Simulation summary

| Formula | Space group | System | Functional | Remark | Overall reaction energy per removed atom [eV] |
|---|---|---|---|---|---|
| bulk NiCl2 | R-3m | etch reaction NiCl2(s) + Hacac(g) → NiCl(acac)(g) + HCl(g) | r2SCAN+rVV10 | - | 2.29 |
| amorphous HfO2 (6.7 F nm⁻²) | - | reaction Hf* + 4 F* + 3 Si(CH3)3(OCH3)(g) → Hf vacancy + HfF(OCH3)3(g) + 3 SiF(CH3)3(g) at a top Hf atom (originally bonded to 5 F and 1 O), 1.19 nm² cell | rev-vdW-DF2//r2SCAN+rVV10 | r2SCAN+rVV10 missed its lab check on which materials etch; one patch of a glass that a learned potential made; the surface is metastable, as it has a lower form | 3.13 |
| HfF4 (amorphous) | - | reaction Hf* + 4 F* + 4 SiBr4(g) → Hf vacancy + HfBr4(g) + 4 SiFBr3(g) at a top Hf atom (originally bonded to 6 F), 1.39 nm² cell | HSE06-D3(BJ)//r2SCAN+rVV10 | r2SCAN+rVV10 missed its lab check on which materials etch; one site of one small amorphous model | 1.52 |
| β-ZrF4(100) | - | reaction Zr* + 4 F* + 4 SiI4(g) → Zr vacancy + ZrI4(g) + 4 SiFI3(g) at a top Zr atom (originally bonded to 6 F), 1.54 nm² cell | ωB97M-V//r2SCAN+rVV10 | r2SCAN+rVV10 missed its lab check on which materials etch | 2.57 |
| solid NiF2 | P42/mnm | etch reaction NiF2(s) + Hhfac(g) → NiF(hfac)(g) + HF(g) | RPBE//r2SCAN+rVV10 | only r2SCAN+rVV10 has a lab check's verdict | 1.05 |
| bare wz-ZnO(10-10) | - | reaction Zn* + 2 HCl(g) + N2H4(g) → Zn vacancy holding 2 H + ZnCl2(N2H4)(g) at a top Zn atom (originally bonded to 3 O), 1.34 nm² cell | rev-vdW-DF2//r2SCAN+rVV10 | not checked against measurements | -2.15 |
| α-AlF3(01-12) with one added AlF3 unit | - | reaction Al* + 3 F* + 2 CH4(g) → AlF(CH3)2(g) + 2 HF(g) at the added Al atom (originally bonded to 5 F), 1.92 nm² cell | rev-vdW-DF2//r2SCAN+rVV10 | r2SCAN+rVV10 missed its lab check on which materials etch | 6.48 |
| bulk Cu | Fm-3m | etch reaction Cu(s) + Hacac(g) → Cu(acac)(g) + 0.5 H2(g) | r2SCAN+rVV10 | - | 2.53 |
| (0001)-oriented LaF3 surface | - | reaction La* + 3 F* + 2 Sn(acac)2(g) → La vacancy + LaF(acac)2(g) + 2 SnF(acac)(g) at a top La atom (originally bonded to 9 F), 1.33 nm² cell | rev-vdW-DF2//r2SCAN+rVV10 | r2SCAN+rVV10 missed its lab check on which materials etch | 4.32 |
| (10-10)-oriented LaCl3 surface | - | reaction La* + 3 Cl* + 2 iPrOH(g) → La vacancy + LaCl(OiPr)2(g) + 2 HCl(g) at a top La atom (originally bonded to 8 Cl), 1.96 nm² cell | rev-vdW-DF2//r2SCAN+rVV10 | r2SCAN+rVV10 missed its lab check on which materials etch | 5.33 |
| fluorinated α-Al2O3(0001), with 15.3 F per nm² | - | reaction Al* + 3 F* + 2 H(Me2amd)(g) → Al vacancy + AlF(Me2amd)2(g) + 2 HF(g) (Me2amd = N,N'-dimethylacetamidinate) at a top Al atom (originally bonded to 3 O and 3 F), 1.37 nm² cell | RPBE//r2SCAN+rVV10 | r2SCAN+rVV10 missed its lab check on which materials etch | 2.98 |
| (001)-oriented CuCl2 surface | - | reaction Cu* + 2 Cl* + NMe3(g) → Cu vacancy + CuCl2(NMe3)(g) at a top Cu atom (originally bonded to 4 Cl), 1.67 nm² cell | RPBE//r2SCAN+rVV10 | not checked against measurements; a lower magnetic state may exist; its electronic state is in doubt | 0.43 |